The etch step (*Si)2(*SiI)SiI + HI(g) → (*Si)(*SiI)SiI2 + *SiH (HI breaking the Si-Si back bond) on (100) silicon with a 2×1 dimer reconstruction and every dimer atom singly I-terminated (supercell cross-section 1.18 nm²) was studied in transition-state theory on HSE06-D3(BJ)//r2SCAN+rVV10 with a ωB97M-V cluster correction (remark: r2SCAN+rVV10 missed its lab check on barriers; a lower path may exist; includes the strain of a crowded layer), where its decadic logarithm of the barrier-crossing frequency per vacant site in s⁻¹ from the gas at 1 Torr and 25 °C equals -45.0, its decadic logarithm of the barrier-crossing frequency per vacant site in s⁻¹ from the gas at 1 Torr and 250 °C equals -24.6, its decadic logarithm of the barrier-crossing frequency per vacant site in s⁻¹ from the gas at 1 Torr and 600 °C equals -13.7, its common logarithm of the rate coefficient in s⁻¹ for crossing the barrier from the adsorbed state at 25 °C equals -39.0, its common logarithm of the rate coefficient in s⁻¹ for crossing the barrier from the adsorbed state at 250 °C equals -17.2 and its common logarithm of the rate coefficient in s⁻¹ for crossing the barrier from the adsorbed state at 600 °C equals -5.7.
The reaction O-H* + NbCl5 → O-NbCl4* + HCl (first ligand exchange) on OH-terminated α-cristobalite SiO₂(101) with 4.9 OH nm⁻² as single silanols (slab area 1.63 nm² per cell) was studied in transition-state theory on RPBE//r2SCAN+rVV10 (remark: r2SCAN+rVV10 missed its lab check on barriers), where its log10 of the number of barrier crossings per second per free site from the gas at 1 Torr and 100 °C equals -13.5, its log10 of the number of barrier crossings per second per free site from the gas at 1 Torr and 200 °C equals -10.7, its log10 of the number of barrier crossings per second per free site from the gas at 1 Torr and 300 °C equals -8.8 and its log10 of the number of barrier crossings per second per free site from the gas at 1 Torr and 400 °C equals -7.5.